First-principles data

(010)-oriented orthorhombic Co$_5$CuAl$_6$ surface (Cmmm), 6.1 Å thick / r2SCAN (remark: doubtful) / work function φ 4.72 eV
SrCa$_2$Al, slab cut parallel to the (110) plane, ≈8-Å-thick layer, indices in the ordered crystal's lattice basis / AM05 / work function φ 1.93 eV
(11-20)-oriented hexagonal TaNiGa surface (P-6m2), 4.1 Å thick / r2SCAN / work function φ 4.54 eV
(110)-oriented tetragonal Zr$_4$PtAg surface (P4/mmm), 9.4 Å thick / PBEsol / work function φ 3.86 eV
(11-20)-oriented hexagonal ScInAl surface (P-6m2), 7.0 Å thick / LDA / work function φ 4.36 eV
CrGe2 (Pnma), (001) surface, 16.3 Å film / LDA / work function φ 3.65 eV
(10-10)-oriented trigonal RhCo surface (P-3m1), 4.5 Å thick / SOGGA / work function φ 4.79 eV
TaMoB, slab cut parallel to the (001) plane, thickness ≈ 8 Å, indices referred to the ordered cell, Re substituted for the outermost Mo / r2SCAN / work function φ 3.99 eV
GaAlGe (F-43m), (110) surface, 11.0 Å film / r2SCAN / work function φ 4.46 eV
(110)-oriented tetragonal YHfCu$_4$ surface (P4/mmm), 9.4 Å thick / HSE06 / work function φ 3.81 eV
Cu8Si (I4/mmm), (100) surface, 3.8 Å film / PBEsol / work function φ 4.30 eV
(110)-oriented tetragonal MgScNi surface (P4/mmm), 4.5 Å thick / PBEsol / work function φ 3.57 eV
Ga4P3Sb (I-42m), (100) surface, 5.6 Å film / r2SCAN (remark: doubtful: the cells may differ in a second way, such as a distortion that only some of them made, so their differences needn't come from the stated change) / work function φ 4.99 eV
(100)-oriented tetragonal SrPdRuGe$_2$ surface (I-4m2), 4.2 Å thick / optB88-vdW / work function φ 4.04 eV
(10-11)-oriented rhombohedral AuCu$_2$Sn$_4$ surface (R-3m), 11.2 Å thick / PBEsol / work function φ 4.25 eV
(110)-oriented tetragonal Sc$_5$ZrRh$_4$ surface (P4/mmm), 9.0 Å thick / HSE06 / work function φ 3.83 eV